Zr3SnO8 (space group P-43m), interstitial Be by r²SCAN, against HSE06's band edges -> donor ionisation energy (EC − ED) 0.52 eV, min(ET − EV, EC − ET) for the deepest defect level 0.71 eV
ilmenite TiMgO3, substitutional bismuth impurity at the titanium site by r²SCAN, against HSE06's band edges -> donor ionisation energy (EC − ED) 2.34 eV, acceptor level above the VBM 2.97 eV, min(ET − EV, EC − ET) for the deepest defect level 2.34 eV
3R-MoSe2, interstitial cobalt by r²SCAN+rVV10, against HSE06's band edges -> donor ionisation energy (EC − ED) 0.50 eV, acceptor level above the VBM 0.90 eV, min(ET − EV, EC − ET) for the deepest defect level 0.50 eV
tetragonal Al2ZnGeN4 (space group I-42m, No. 121), interstitial lithium by a hydrogen-like model (on r²SCAN's band mass) (remark: a hydrogen-like estimate) -> donor ionisation energy (EC − ED) 0.05 eV, min(ET − EV, EC − ET) for the deepest defect level 0.05 eV